Simulation summary

When Pd₃Hg₃Pb₄ (space group Im3̄m) is calculated with r2SCAN meta-GGA, the volume is 23.5 Å^3/atom.